Crystal & Symmetry & Functional & Result \\
\hline
ferric phosphate & Cmcm & r²SCAN+U+rVV10 & net magnetic moment 0.00 μB per atom \\
La2MnGaO6 & I4/m & PBE & volume 12.2 Å³ per atom \\
manganese hafnium chloride (MnHfCl6) & R-3 & r²SCAN+U+rVV10 & formation energy -1.90 eV per atom \\
GdWO3N & P1 & r²SCAN+rVV10 & theoretical least direct gap 3.17 eV \\
barium antimonide (Ba2Sb3) & Fmmm & PBE & volume 37.0 Å³ per atom \\
zirconium platinum antimonide (Zr3Pt3Sb4) & I-43d & r²SCAN+rVV10 & density 10.72 g/cm³; energy above competing phases 37 meV/atom; cohesive energy 5.66 eV/atom \\
lithium iridium oxide (Li4IrO4) & Pmmm & r²SCAN & net magnetic moment 0.00 μB per atom \\
lithium lutetium iron oxide (Li2Lu2FeO5) & C2/m & r²SCAN+U & formation energy -2.88 eV per atom \\
MnVO3-I & - & r²SCAN & density 4.91 g/cm³ \\
TaNbC & P3m1 & r²SCAN & formation energy -0.64 eV per atom \\
lutetium bismuth fluoride (LuBiF6) & P-6 & r²SCAN+rVV10 & theoretical band gap 5.83 eV \\
VNiB & Pnma & PBE & shear modulus 164.4 GPa; Young's modulus 407 GPa \\